Calculated properties

- [Ga(C2H8N2)(H2O)4]³⁺(aq), octahedral, singlet, ligand bound by 2 amine N; ligand, in any protonation state: ethylenediamine: B3LYP-D4/C-PCM with no outer waters largest harmonic vibrational wave number ν̃ 3788 1/cm
- [Fe(C3H4N2)(OH)(H2O)4]²⁺ dissolved in water, octahedral, sextet, ligand bound by 1 ring N, protonated at ring N; ligand, in any protonation state: pyrazole: B3LYP-D4/C-PCM with no outer waters largest harmonic vibrational wave number ν̃ 3815 1/cm
- aqueous [IrCl5(H2O)]⁻, octahedral, doublet: B3LYP-D4/C-PCM with no outer waters largest harmonic vibrational wave number ν̃ 3752 1/cm
- [MoO3(C2H4NO2)(C2H5NO2)]⁻ in aqueous solution, distorted octahedral, singlet, ligand bound by 1 amine N and 2 carboxyl O, protonated at amine N; ligand, in any protonation state: glycinate: B3LYP-D4/C-PCM with no outer waters largest harmonic vibrational wave number ν̃ 3561 1/cm